DFT results

Calculations on Rb2H2Te in C2/c ((100)-plane biaxial strain: +1.6%, cell clamped out of plane) with PBEsol yield a frequency of the lowest Γ-point optical mode (negative values denote imaginary frequencies) of -116.0 cm⁻¹, a mean clamped-ion dielectric constant of 3.621 and a direction-averaged n(0) of 1.903.
Calculations on HfCo2Cu in P4/mmm (on the lattice of HfRh2Cu) with LDA (remark: without LO-TO splitting) yield a highest-frequency Γ mode without LO–TO splitting of 201 cm⁻¹.